First-principles data

[r²SCAN+rVV10] α-cristobalite SiO₂ (101) with silanol number αOH = 4.9 nm⁻² (single silanols), surface O atom (bonded to Si, and to Zr of the adsorbate; 0.2 Å below the adsorbate-free surface's top heavy atom) beside the adsorbed product of the step O-Zr(C5H5)(NMe2)2* + O3 → O-Zr(NMe2)2(C5H5O3)* (earlier: ZrCp(NMe2)3 binds at O-H and loses NMe2 as HNMe2), areal coverage of 0.61 per square nanometer (remark: the product may have lower forms): length of the O–Si bond = 1.60 Å, r(O_surf–Zr_ads) = 2.02 Å